Calculated properties

CH3C(C)NC(CH3)NC(CH2)CH2(a) → CH3C(N)NC(CH2)CH2(a) + CH3CC(a) on the copper (111) surface | rev-vdW-DF2 (remark: this method missed its lab check) | activation barrier from the adsorbed reactant: 1.01 eV
the reaction Al(CH3)2Cl2* → Al(CH3)Cl2* + CH3* on Al/Sc-terminated Al3Sc(111) | RPBE//rev-vdW-DF2 (remark: a lower path, on which other bonds change too, may exist; only an estimate, as no saddle converged) | activation barrier from the adsorbed reactant: 1.20 eV
the reaction (Cp)* → cyclo[CCHCHCHCH]* + H* on Mo(111) | optB88-vdW//rev-vdW-DF2 (remark: the same calculation in rev-vdW-DF2 missed its lab check) | activation barrier from the adsorbed reactant: 1.03 eV
the reaction CCHCO* → CHC* + CO* on Ni(111) | rev-vdW-DF2 (remark: this method missed its lab check) | activation barrier from the adsorbed reactant: 0.47 eV
reaction ring-C6* → chain-C6* on Si-terminated MnP-type RhSi(011) (axes b < a < c), chain-C6: a chain of bare carbon atoms, ring-C6: a ring of bare carbon atoms | r2SCAN+rVV10//rev-vdW-DF2 (remark: the same calculation in rev-vdW-DF2 missed its lab check) | activation barrier from the adsorbed reactant: 0.61 eV
titanium–ligand bond scission Ti(CH3CH(CH3)O)* → Ti* + CH3CH(CH3)O* on N/Ti-terminated TiN(100) | optB88-vdW//rev-vdW-DF2 (remark: the same calculation in rev-vdW-DF2 missed its lab check) | activation barrier from the adsorbed reactant: 1.39 eV
the reaction MoOI* → MoI* + O* on Si-terminated tetragonal MoSi2(112) | optB88-vdW//rev-vdW-DF2 (remark: the same calculation in rev-vdW-DF2 missed its lab check) | activation barrier from the adsorbed reactant: 0.96 eV
dissociation step cyclo[C(CH2CH3)(SiI3)CHCHCHCH]_ads → CpEt_ads + SiI3_ads on the CoSi2(111) slab terminated by Si | RPBE//rev-vdW-DF2 (remark: the reactant is unbound in this method, so this means little) | activation barrier from the adsorbed reactant: 1.37 eV
reaction Ru(C6H6)(chd)* → Ru(cyclo[CCHCHCHCHCH])(chd)* + H* on Ru(0001) precovered with 10.1 H per nm², 1.59 nm² cell, chd: 1,3-cyclohexadiene | rev-vdW-DF2 (remark: this method missed its lab check on clean surfaces' barriers; the search may have missed a lower arrangement of the layer) | activation barrier from the adsorbed reactant: 0.72 eV | energy of the transition state less that on the clean surface, both relative to the gas: 0.34 eV
the reaction N2H4* → 2 NH2* on Ir(111) | RPBE//rev-vdW-DF2 | activation barrier from the adsorbed reactant: 0.20 eV | energy of the transition state relative to the gas-phase reactant: -0.54 eV
*C2H5 → *CH3CH + *H on TaSi2(10-12) (Si-terminated) | r2SCAN+rVV10//rev-vdW-DF2 (remark: the same calculation in rev-vdW-DF2 missed its lab check) | activation barrier from the adsorbed reactant: 0.86 eV
*HCHO → *CH2 + *O on NbSi2(10-12) (Si-terminated) | RPBE//rev-vdW-DF2 (remark: the surface itself rearranges) | activation barrier from the adsorbed reactant: 0.91 eV | energy of the transition state relative to the gas-phase reactant: -0.18 eV
SiHOC(CH3)(CHC(CH3)(O))* → SiOC(CH3)(CHC(CH3)(O))* + H* on Si-terminated NiSi2(111) | rev-vdW-DF2 (remark: this method missed its lab check) | activation barrier from the adsorbed reactant: 0.68 eV
H loss from CH3OH* to give CH2OH* and H* on Si-terminated C49-TiSi2(021) (a axis shortest, b axis longest) | optB88-vdW//rev-vdW-DF2 (remark: the same calculation in rev-vdW-DF2 missed its lab check) | activation barrier from the adsorbed reactant: 1.33 eV | energy of the transition state relative to the gas-phase reactant: 0.82 eV
ring opening of adsorbed cyclo[CCHCHCHCH] to adsorbed CHCHCHCCH on Al-terminated RuAl(100) | rev-vdW-DF2 (remark: this method missed its lab check) | activation barrier from the adsorbed reactant: 1.89 eV
Ta(NH3)F5* → Ta(NH2)F5* + H* on the N-terminated ε-TaN(10-11) surface | optB88-vdW//rev-vdW-DF2 (remark: the same calculation in rev-vdW-DF2 missed its lab check; the barrier may be far too high, as the path may not begin at the reactant's lowest pose) | activation barrier from the adsorbed reactant: 1.69 eV